Calculations on the reaction O-H* + Hf(NMe2)4 → O-Hf(NMe2)3* + HNMe2 (Hf(NMe2)4 = tetrakis(dimethylamido)hafnium) at a full inhibitor layer of butanethiol (bound by BuSH + OH* → C4H9S* + H2O; 3.1 per nm²), less one molecule per cell, on amorphous Ta2O5 surface bearing 4.7 OH groups per nm² (cell footprint 1.27 nm²) with rev-vdW-DF2//r²SCAN+rVV10 (remark: not checked against measurements; one patch of a glass that a learned potential made; other bonds change too; the slab has a lower form) yield a ΔE_rxn (separated reactants → adsorbed products) of -3.16 eV and a reaction energy between isolated reactants and isolated products of -1.44 eV.
Calculations on the etch step *Ti + *OH + HCl(g) → *Ti-Cl + H2O(g) (HCl turning OH into H2O, with its Cl going to Ti; once the site has reacted with 1 HCl) on tetragonal SrTiO3(001) exposing a bare TiO2 surface plane (simulation cell with a 1.21 nm² cross-section parallel to the surface) with transition-state theory on ωB97M-V//r²SCAN+rVV10 (remark: not checked against measurements; a barrierless path may exist; the barrier may be largely the molecule's release from another site; the products lie above the transition state) yield a log10 of the gas-surface reaction rate per open site in s⁻¹ at 1 Torr and 600 °C, gas phase as the initial state of 4.8, a log10 of the rate coefficient in s⁻¹ for crossing the activation barrier from the adsorbed state, 25 °C of 6.2, a log10 of the rate coefficient in s⁻¹ for crossing the activation barrier from the adsorbed state, 250 °C of 9.2 and a log10 of the rate coefficient in s⁻¹ for crossing the activation barrier from the adsorbed state, 600 °C of 10.7.
With r²SCAN+rVV10, we obtain for the reaction Hf(OtBu)4 → Hf(OtBu)3* + OtBu* (Hf(OtBu)4 = tetrakis(tert-butoxo)hafnium) on clean W(110) surface (cell footprint 1.48 nm²) (remark: not checked against measurements) a reaction energy from the separated reactants to the adsorbed products, with the surface annealed of -3.65 eV.
With r²SCAN+rVV10, we obtain for a parallel bilayer of PtSe2 with its upper layer shifted 7/12 of the cell's long diagonal from AbC CaB stacking (sites lettered from the bottom, anions in capitals, AbC AbC is at 1/3) (remark: not checked against measurements) a ΔE_stack vs. AbC AbC of 26.26 meV per unit cell and a van der Waals gap (distance between facing atomic planes) of 3.182 angstrom.
Calculations on a polar o-phase (Pca21) ZrO2 (101) film with 8 layers of metal ions and vacuum on both sides (polar direction [001], N substituting for lattice O (positive face) and adsorbed H⁺ (negative face), each at 1 per 37 Å² cell) with r²SCAN+rVV10 (remark: not checked against measurements) yield an average cation Bader charge in cation layer 1 (counted from the positive polar surface) of 2.54 e, an average cation Bader charge in cation layer 2 (counted from the positive polar surface) of 2.61 e, an average cation Bader charge in cation layer 3 (counted from the positive polar surface) of 2.65 e, an average cation Bader charge in cation layer 4 (counted from the positive polar surface) of 2.68 e, an average cation Bader charge in cation layer 5 (counted from the positive polar surface) of 2.68 e and an average cation Bader charge in cation layer 6 (counted from the positive polar surface) of 2.68 e.
With r²SCAN+rVV10//rev-vdW-DF2, we obtain for the decomposition of chemisorbed or physisorbed BBB to surface-bound B2 and B on Al/Ni-terminated NiAl(110) (remark: not checked against measurements; the surface itself rearranges) a reaction energy for separately adsorbed reactants and products of 0.01 eV.
Calculations on an ordered monolayer of the thiol C4H10S (R-SH → RS* + ½ H2, R = butyl) on bare Ir(111) surface (packing density 4.49 molecules/nm², 2 per supercell) with BEEF-vdW on rev-vdW-DF2 geometries (remark: not checked against measurements) yield a work function of the bare surface of 5.72 eV.
Calculations on Ir6Sn5B2 (space group P-62m, No. 189) (r2SCAN-relaxed structure) with HSE06 + Boltzmann transport with a constant mean free path (remark: the same calculation in r2SCAN missed its lab check) yield an apparent carrier density 1/(e·abs(⟨RH⟩)) at 295 K of 3.20 ×10²² cm⁻³ and a Hall mobility μH at 295 K per nanometer of mean free path of 0.676 cm²/(V s).
With B2GP-PLYP-D3(BJ)//ωB97X-D3(BJ), we obtain for gaseous BH3(thf) (name: trihydrido(tetrahydrofuran)boron) (remark: not checked against measurements) a first vertical ionization energy of 10.23 eV and an adiabatic IE of 8.52 eV.
Calculations on a top Hf atom (originally bonded to 5 O) carrying 3 acnac (the surface has 3 H on its O atoms; acnac = 4-iminopent-2-en-2-olate) on uncovered amorphous HfO2 surface (simulation cell with a 1.19 nm² cross-section parallel to the surface) with r²SCAN+rVV10 (remark: crowded by its periodic images; one patch of a glass that a learned potential made) yield a Bader charge on Hf of 2.70 e, a total ligand charge from Bader analysis of -2.03 e, an outward displacement of the Hf atom of 2.37 angstrom, a shortest surface bond of the Hf atom of 2.03 angstrom and a remaining back-bond count of the Hf atom to the surface of 2.
With r²SCAN-D4//ωB97X-D3(BJ), we obtain for gaseous RhI(CO)2 (name: dicarbonyliodorhodium) (remark: not checked against measurements; probably a little low, as the bonds to iodine come out too short) a VEA of 1.94 eV and an anion vertical detachment energy of 2.82 eV.
With PBEsol on r²SCAN geometries, we obtain for Mg solute in TiSi2 (space group Fddd, No. 70) (chemical potentials bounded by the elemental phases or spontaneous vacancy formation, competing compounds not considered) (remark: not checked against measurements; a lower, disordered structure isn't counted; this route is in doubt) an equilibrium activation energy for diffusion by the interstitial mechanism, relative to its most stable site (Ti-rich limit) of 3.64 eV and an equilibrium activation energy for diffusion by the interstitial mechanism, relative to its most stable site (Si-rich limit) of 3.48 eV.
With RPBE, we obtain for antisite titanium on the silicon sublattice (Ti_Si) in TiSi (space group Pnma, No. 62) (remark: it's magnetic in only some functionals) a local magnetic moment of the Ti defect atom, positive when parallel to the cell's total moment of 0.00 μ_B.
Calculations on Si–Si hydrolysis of SiH(SiH3)2-SiH3 (silicon cluster model, aqueous, H3PO4-assisted) (with 3 extra explicit water molecules and 1 M etchant, via an associative route) with ωB97M-V/SMD//B3LYP-D4 (remark: this method missed its lab check) yield a reactant complex (RC) electronic energy relative to infinitely separated reactants of -29.9 kJ mol⁻¹, an Eel(TS1) − Eel(separated reactants) for Si–O bond formation with 2 H transfers of 86.0 kJ mol⁻¹, an E_elec rel. to isolated reactants (INT, adduct) of 84.4 kJ mol⁻¹, an electronic energy of the second transition state relative to the separated reactants (Si-Si breaks and H transfer) of 107.2 kJ/mol and an electronic energy of the product complex relative to the isolated reactants of -76.1 kJ mol⁻¹.
With HSE, we obtain for a vacancy on the gallium sublattice (V_Ga) in GaN (charge -2, spin 1/2, about Cs symmetry, nucleus: Ga with 4 N at 1.92 to 1.95 Å, 1.93 Å from the atom with the most spin) (remark: the isotropic part lacks core polarization) a ⁶⁹Ga principal hyperfine coupling constant (smallest in magnitude) of -90.8 MHz, a middle principal value of A(⁶⁹Ga) by magnitude of -98.7 MHz and a largest-magnitude principal value of the ⁶⁹Ga hyperfine tensor of -102 MHz.
Calculations on an O atom (bonded to 1 Ga and 2 Zn; to 1 In, 1 Ga and 1 Zn without the defect; 3.23 Å from the defect) at an O vacancy holding one H (charge -1; as H on metal; the missing O was bonded to 2 In and 2 Zn; nearest metals Zn at 1.7 Å, Zn at 1.9 Å, In at 2.7 Å, In at 2.7 Å and Ga at 3.2 Å) in amorphous InGaZnO4 (cooled at 270 K/ps) with LAK on r²SCAN geometries (remark: such values missed their lab check; a learned potential made the glass; metals trap two of the electrons, and in HSE06 such forms are almost never as stable as charge +1; includes a lasting rearrangement of the glass) yield a ¹⁷O quadrupole coupling constant (C_Q) of 4.06 MHz.
With optB88-vdW//rev-vdW-DF2, we obtain for the reaction cyclo[C(CH)CCCHCH]* → CHC(C)CHCHC* on Si-terminated NiSi2(111) (remark: the same calculation in rev-vdW-DF2 missed its lab check; the saddle has no imaginary mode on a rigid slab) a barrier height from the adsorbed reactant to the transition state of 1.72 eV.
Calculations on wurtzite AlN containing 8.33 at.% gadolinium relative to total cations ((0001) film, +3% biaxial strain, one Al44Gd4N48 SQS) with r²SCAN+rVV10 (remark: not checked against measurements) yield a vL along c at constant D of 9.13 km s⁻¹.
With LC-ωPBE-D3(BJ)/SMD//B3LYP-D4, we obtain for hydrolysis of Si(OH)3–OSi(OH)F2 (a cluster mimicking SiO2) at the Si–O bond promoted by H3PO4(aq) (with 3 extra explicit water molecules and 1 M etchant, via an associative route) (remark: this method missed its lab check; the change with temperature is unreliable) a log₁₀(k_TST/s⁻¹) per bond (80 °C, [etchant] = 1 M) of 0.3 and a log₁₀(k_TST/s⁻¹) per bond (160 °C, [etchant] = 1 M) of 0.3.
With r²SCAN+rVV10, we obtain for Ca-alloyed SrZrO3 perovskite with 4 Ca on the Sr sublattice per 8 formula units (single SQS realization in space group Pm, no external stress, a ≤ b ≤ c in the pseudocubic frame) (remark: this method missed its lab check; the perovskite cell's tilts and polarity may come from its cation order; the cell is polar, so this may be a frozen ferroelectric's response) a soft-mode frequency along the a axis of 103 cm-1, a soft-mode wavenumber along b of 165 cm-1, a soft-mode frequency along the c axis of 178 cm-1, a proportion of the ionic dielectric response along a arising from the soft phonon of 0.12, a Δε_soft/ε_ion along b of 0.15 and a soft-mode dielectric strength normalised to the sum over all polar phonons (E ∥ c) of 0.12.
Calculations on perovskite-type SrSnO3 (-2% biaxial strain in the (110) film plane, Pnma symmetry, axes of the pseudocubic cell with a ≤ b) with LDA (remark: the same calculation in r2SCAN+rVV10 missed its lab check; r2SCAN+rVV10 missed a lab check of how strain shifts anatase's soft mode) yield a soft-mode frequency along the a axis of 219 cm-1, a soft-mode wavenumber along b of 219 cm-1, a soft-mode frequency along the c axis of 161 cm-1, a proportion of the ionic dielectric response along a arising from the soft phonon of 0.15, a Δε_soft/ε_ion along b of 0.15 and a soft-mode dielectric strength normalised to the sum over all polar phonons (E ∥ c) of 0.26.
With rev-vdW-DF2, we obtain for gaseous Ru(C5Me5)(CO)2Cl (from the crystal with space group P21/c, 4 formula units per primitive cell) a dipole moment of 7.49 D, a d_avg(Ru–Cl) of 2.406 angstrom and a d_avg(Ru–C) of 2.151 angstrom.
With r²SCAN, we obtain for GaAs (F-43m) with Ge on 3.12% of the Ga sites (6.9×10²⁰ cm⁻³) (periodic array of neutral dopants, at the undoped r2SCAN lattice, site symmetry -43m) (remark: not checked against measurements) a mean bond distance between the germanium atom and its first neighbours of 2.490 angstrom, a Ge off-centering distance of 0.00 angstrom and a mean nearest-neighbour distance at the substitution site in the pristine host of 2.454 angstrom.
Calculations on a surface Ru atom (bonded to H, 6 Al and 4 Ru; 0.1 Å above the adsorbate-free surface's top heavy atom) beside intact adsorbed SiMe4 on bare RuAl (110) substrate (coverage 1.00 × 10¹⁴ cm⁻²) with r²SCAN ΔSCF on r²SCAN+rVV10 geometries (remark: its lab check passed, but had no case like this) yield a XPS chemical shift of Ru 3d5/2 from the substrate component of -0.07 eV, an initial-state contribution to the substrate-referenced ruthenium 3d5/2 binding-energy shift of 0.05 eV and a final-state contribution to the Ru 3d5/2 core-level shift relative to the substrate peak of -0.12 eV.